* O17V9 (No. 1): r2SCAN+U magnetic polarization J 0.49 T
* Ba2O6SnTa (No. 87): r²SCAN zz component of the Ba electric-field-gradient tensor in its principal axis system -3.60 ×10²¹ V/m², EFG asymmetry (Ba) 0.00, magnitude of e²qQ/h at the Ba site 20.5 MHz, highest NQR transition frequency for Ba 10.3 MHz, zz component of the Sn electric-field-gradient tensor in its principal axis system 0.42 ×10²¹ V/m², EFG asymmetry (Sn) 0.00